Computed values

[rev-vdW-DF2] Li2GeSe3 [Imm2, orthorhombic] (remark: without LO-TO splitting): maximum zone-center phonon frequency (no LO-TO splitting) = 368 1/cm
[optB88-vdW] Mg2Rh3In [Cmmm, orthorhombic]: volume = 15.6 Å³ per atom
[LDA] HfRh2Cu [Fm-3m, cubic]: formation enthalpy = -0.63 eV atom⁻¹
[GGA-PBEsol] Fe2Pd4CuPt [Cmmm, orthorhombic], under 4 GPa pressure (remark: without LO-TO splitting): maximum zone-center phonon frequency (no LO-TO splitting) = 260 1/cm
[r2SCAN+D3(BJ)] GeSSe [P2_1/c, monoclinic]: average electron effective mass = 0.69 m_0
[MACE-MPA-0 (machine-learned potential)] TaPd2Ga [P4/mmm]: formation enthalpy = -0.46 eV atom⁻¹
[GGA-PBEsol] RhIn2 [I4/mcm]: lowest zone-center optical phonon frequency (negative if imaginary) = 71.37 1/cm, ρab (phonon-limited, 300 K) = 10.81 micro-ohm cm, phonon contribution to the c-axis resistivity at 300 K = 22.75 micro-ohm cm, electron-phonon coupling constant λ = 0.571, electron MFP at 300 K = 8.514 nm
[r²SCAN] HgCdSe2 [R3m]: lowest zone-center optical phonon frequency (negative if imaginary) = 18.78 1/cm